Calculated properties

Calculations on RbPbCu2F8 (space group I-4) with r2SCAN meta-GGA yield a net magnetic moment of 0.08 μB/atom. With r²SCAN+U, we obtain for BaO6SrWY (space group P-1, #2) a net magnetic moment of 0.00 μB/atom. Calculations on CCoHf (space group P-62m, #189) with r2SCAN meta-GGA yield a net magnetic moment of 0.00 μB/atom. With r²SCAN+U, we obtain for MnO8Ta2Zn (space group C2, #5) a net magnetic moment of 0.25 μB/atom.